Calculated properties

We ran G0W0@ωB97X-D3(BJ)//ωB97X-D3(BJ) on gaseous Si(SiH3)F3 (name: trifluoro(silyl)silane) (remark: not checked against measurements) and found that its ionization energy of occupied level 9, counted from the highest, degenerate levels grouped is 20.3 eV, its ionization energy of occupied level 10, counted from the highest, degenerate levels grouped is 37.7 eV and its ionization energy of occupied level 11, counted from the highest, degenerate levels grouped is 38.4 eV.
When gaseous PH2(NCO) (name: (isocyanato)phosphine) is calculated with G0W0@ωB97X-D3(BJ)//ωB97X-D3(BJ) (remark: not checked against measurements), the ionization energy of occupied level 9, counted from the highest, degenerate levels grouped is 22.4 eV, the ionization energy of occupied level 10, counted from the highest, degenerate levels grouped is 29.5 eV and the ionization energy of occupied level 11, counted from the highest, degenerate levels grouped is 34.1 eV.